According to r²SCAN, an O vacancy near the interface of SiO2 on 4H-SiC(11-20) (4.9 Å into the amorphous SiO2 from interface 1, at a site bonded to 2 Si) (remark: one site in one model; a metastable level in HSE06; not converged with the cell's size; the same calculation in HSE06 missed its lab check) has a transition level above valence band of 4H-SiC (+2/+1) of 1.78 eV.